Simulation summary

Task: estimate the r2SCAN+U result for Fr$_{2}$RbPuCl$_{6}$ (space group Fm$\bar{3}$m).
Answer: magnetization M 0.50 Bohr magnetons per atom

Q: What does r2SCAN+rVV10 give for Ba$_{2}$MgRh (space group R3m)?
A: The magnetization M is 0.16 Bohr magnetons per atom.